Calculated properties

1. CsGaBrF2 (Imm2): PET-MAD-S 1.6 (machine-learned potential) formation energy -2.3 eV per atom
2. NbTe2 (P63/mmc): LDA formation energy -0.5 eV per atom
3. tetragonal ordered Cd0.25Mg0.75S (P4mm): SevenNet-l3i5 (machine-learned potential) (remark: doubtful: it includes the strain energy of another functional's geometry) formation energy -0.9 eV per atom
4. La3FeAl2O9 (P4/mmm): PBE formation energy -3.0 eV per atom
5. tetragonal RbInTe2 (I4/mcm): PBEsol (remark: doubtful: it includes the strain energy of another functional's geometry) formation energy -0.7 eV per atom
6. orthorhombic CoCdO3 (Pnma): PBE formation energy -0.8 eV per atom
7. orthorhombic SbB5P6 (Amm2): TPSS (remark: doubtful: it includes the strain energy of another functional's geometry) formation energy 0.4 eV per atom
8. h-BN (P63/mmc), P63/mmc starting geometry: vdW-DF-cx (remark: doubtful: it includes the strain energy of another functional's geometry) formation energy -1.3 eV per atom; vs experimental value: formation enthalpy -252.5 kJ/mol (hexagonal, 298 K)
9. rhombohedral ordered KCl0.8I0.2 (R-3m): PET-OMat-S (machine-learned potential) formation energy -2.0 eV per atom
10. tetragonal BaPbSn2O6 (I-42m): PBE formation energy -1.8 eV per atom
11. tetragonal CdCo4O5 (I-4m2): PBEsol formation energy -0.7 eV per atom
12. tetragonal ordered ZnSe0.5Te0.5 (P-4m2): PET-OMat-S (machine-learned potential) formation energy -0.6 eV per atom